Computed values

bare AlN(10-10), ordered monolayer of the thiol C11H25NS (R-SH → RS* + H*, R = 11-aminoundecyl, H* on a surface anion), 3.24 molecules per nm², 1 per cell by rev-vdW-DF2 (remark: this kind of calculation missed its lab check) → adlayer thickness from the outermost atom of the uncoated surface to that of the adsorbates, disregarding hydrogen 10.6 Å
adsorbate-free anatase TiO₂(101), ordered monolayer of C6H6O (R-OH → RO* + H*, R = phenyl, H* on a surface anion), 2.58 molecules/nm², 1 per cell by rev-vdW-DF2 (remark: this kind of calculation missed its lab check) → adlayer thickness from the outermost atom of the uncoated surface to that of the adsorbates, disregarding hydrogen 3.8 Å